First-principles data

Calculations on NaGeSbO$_5$ (space group C2/c) with r2SCAN yield an electron density-of-states effective mass of 0.38 m_e, an effective density of states in the conduction band at 300 K of 5.8e+18 per cm³, an energy separation to the next conduction band of 2.86 eV, a m$_h$* of 3.2 m_e, a hole DOS mass m$_{dh}$ of 3.6 m_e and a valence-band effective DOS at 300 K of 1.7e+20 per cm³.
Calculations on Cs2CuCl4 (space group Pnma) with r2SCAN+rVV10 yield an electron density-of-states effective mass of 4.2 m_e, an effective density of states in the conduction band at 300 K of 2.2e+20 per cm³, an energy difference from the first conduction band to the next with the same spin of 0.00 eV, an energy of the opposite-spin conduction band minimum above the CBM of 0.06 eV, a m$_h$* of 2.1 m_e and a hole DOS mass m$_{dh}$ of 3.7 m_e.